Within AM05, Li₆CS (P6̄m2) ((0001) biaxial strain, ε = -1.5%) is found to have a density of states N(E) averaged over approximately EF ± 0.2 eV of 0.115 states/eV per atom, a strain energy Es of 2.151 meV/atom and an average of the two in-plane principal stresses (tension taken as positive) of -1.903 GPa.
Within optB88-vdW, WMo (Ama2) (+1.2% biaxial strain in the (010) plane) is found to have a density of states N(E) averaged over approximately EF ± 0.2 eV of 0.512 states/eV per atom.